Calculated properties

rearranged form of amorphous Si3N4 with F and NH, one impact of a neutral 25 eV Ar atom, incident along the normal, aimed at a point 0.1 Å from the highest Si atom, on a line that passes 0.69 Å from F 0.6 Å above the top and 0.10 Å from Si 0.8 Å below the top, slab at 0 K, at the moment of the greatest force on the projectile
functional: r2SCAN+rVV10 on r2SCAN geometries
remark: not checked against measurements; one trajectory, not a mean; a learned potential made the glass
potential energy (relative to the slab at rest and the projectile far away): 7.70 eV

amorphous In2O3, In atom (bonded to 6 O at 2.08 to 2.33 Å), sample 3, generated by quenching, no defect introduced
functional: r2SCAN meta-GGA
remark: such values missed their lab check, which had only other elements; a learned potential made the glass; the sign means little, as η is near 1
quadrupole coupling C_Q of ¹¹⁵In: -242 MHz
field-gradient asymmetry η: 0.90

missing O atom near the interface of Al2O3 with 4H-SiC(0001), 0.8 Å into the amorphous Al2O3 from interface 1, the Si face, (0001), of 4H-SiC against Al2O3, total charge 0, reaction: the O vacancy + H2 → 2 H on its cations
functional: r2SCAN meta-GGA
remark: one path at one site in one model; not checked against measurements
forward barrier: 1.00 eV
reverse barrier: 1.41 eV
reaction energy (final less initial state): -0.41 eV

aqueous species Cu(C2H3O2)(H2O)5⁺, octahedral, doublet, ligand bound by 1 carboxyl O; ligand, in any protonation state: acetate
functional: ωB97M-V/SMD//B3LYP-D4 with no outer waters
intrinsic atomic orbital charge on Cu: 1.44 e
intrinsic atomic orbital charge on the acetate ligand: -0.70 e
mean intrinsic atomic orbital charge per water ligand: 0.05 e
intrinsic atomic orbital charge on the most positive H: 0.439 e
spin population on Cu: 0.78

fcc Ir(111) with one adsorbed Si atom per cell, 102 Å² surface cell
functional: r2SCAN meta-GGA
remark: not checked against measurements
fraction of reflected electrons that keep their in-plane wavevector: 0.66
fraction of electrons reflected into another band: 0.42

amorphous SiO2 with 4.1 OH per nm², band of the N-C stretch of CH3 bonded to N (mixed with the C-C stretch of CH3 bonded to C; 2 modes per cell) at the reacting site after the step O-H* + O-Hf(NEtMe)3* → (O)2Hf(NEtMe)2* + HNEtMe (earlier: Hf(NEtMe)4 binds at O-H and loses NEtMe as HNEtMe), 1.5 nm² cell
functional: DFT (PBEsol)
remark: one small patch, and a learned potential made the glass; the product may have lower forms
mean length of the stretching bonds: 1.453 Å

reaction RuBr(CO)2(g) → RuBr(CO)(g) + CO(g)
functional: PBE0-D3(BJ)//ωB97X-D3(BJ)
remark: not checked against measurements; a ground state's spin is unsure
bond dissociation energy at 0 K: 2.27 eV

gas-phase DEA reaction SnH2Cl2 + e⁻ → SnH2Cl + Cl⁻
functional: B2GP-PLYP-D3(BJ)//ωB97X-D3(BJ)
remark: not checked against measurements
thermochemical threshold energy at 0 K: 0.35 eV

C (space group Fd-3m), O(C), BTE-RTA, T = 300 K, q = -2, n_def = 1e20 cm⁻³, carrier-phonon scattering not included
functional: HSE06 (partly with r2SCAN force constants) + T-matrix and Boltzmann transport
remark: the same calculation in r2SCAN missed its lab check on dopants that give free carriers; from a small supercell, whose images affect the defect strongly
phonon frequency (below which 50% of the heat is carried): 5.0 THz
phonon mean free path (below which 50% of the heat is carried): 2600 nm

Co(CH2CHCH2)(CO)* → Co(CH2CHCH2)* + CO* on Co/Si-terminated CoSi(100)
functional: r2SCAN+rVV10//rev-vdW-DF2
remark: this method puts whole depositions too far uphill; the slab's lower magnetic state isn't used
reaction energy (each species adsorbed separately): -0.20 eV

cubic BAs, Co(B)
functional: r2SCAN with HSE06 band edges
remark: this method missed its lab check on levels
zero phonon line (electron capture at charge 0): 0.98 eV
relaxation energy (electron capture at charge 0): 0.11 eV
mean phonon energy (electron capture at charge 0): 68 meV
lower bound on the Huang Rhys factor (electron capture at charge 0): 1.6
classical barrier to nonradiative capture (electron capture at charge 0): 1.72 eV
emission width at 300 K (electron capture at charge 0): 0.22 eV

rock-salt SnP (space group Fm-3m)
functional: r2SCAN with spin–orbit coupling
remark: not checked against measurements
product ρλ of resistivity and mean free path (constant mean free path): 9.18 ×10⁻¹⁶ Ω m²